r²SCAN predicts that interstitial P in TiSi2 (Fddd) (most stable site, P takes a site of Si and pushes that atom out, P next to 5 Ti and 9 Si, host Si displaced off the lattice sites) has a d_min(P-Ti) of 2.50 Å, a d_min(P-Si) of 2.54 Å and a P–vacancy distance (vacancy on the nearest ideal Si site) of 0.03 Å.
r²SCAN gives a P_i center in NTi2 (P4_2/mnm) (most stable, P-for-N kick-out, P surrounded by 6 Ti, host N relaxed off lattice sites) a d_min(P-Ti) of 2.25 Å and a P–vacancy distance (vacancy on the nearest ideal N site) of 0.03 Å.